Simulation summary

Calculations on off-center F on Al's site in Ni2Al3 in P-3m1 (the 2d Al site) with DFT-PBEsol (remark: not checked against measurements; a lower pair with a displaced host atom isn't counted; only metastable, as the same atoms are lower as a pair) yield a relative formation energy of F (most stable site = 0) under extreme Ni-rich conditions, at which a native defect forms at no energy cost of 2.18 eV.